compound  space group  lab value  theory  bulk modulus [GPa]
Al₄ZnCu₁₅  No. 123  -  DFT (r2SCAN)  151
Pd₆MgSb₂  No. 12  -  DFT (r2SCAN)  135
Mg₄Y₃  No. 139  -  DFT (r2SCAN)  40
BaMg5Si2  Immm  -  DFT (r2SCAN)  46
RhCa₃O₆  No. 148  -  DFT (r2SCAN)  113
Ga₆PtSr  No. 123  -  DFT (r2SCAN)  78
Sc₂CaS₃  No. 164  -  DFT (r2SCAN)  88
CaCu5-type Fe₅Th  -  -  DFT (r2SCAN)  129
VP₂O₇  No. 4  -  r2SCAN+U  71
CuGeTeO₆  No. 15  -  DFT (r2SCAN)  126
fluorite-type ytterbium(II) hydride  -  YbH2 (orthorhombic Pnma): bulk modulus = 40.2 GPa (Murnaghan equation of state, high-pressure XRD)  DFT (r2SCAN)  57
ZrTeS₂  No. 11  -  r2SCAN+rVV10  40
Ag₂PdTi  No. 99  -  DFT (r2SCAN)  122
Bi₂Si₃O₉  No. 176  -  DFT (r2SCAN)  58
SnMnSr₂O₆  No. 123  -  r2SCAN+U  173
GaInTi₄N₂  No. 187  -  DFT (r2SCAN)  163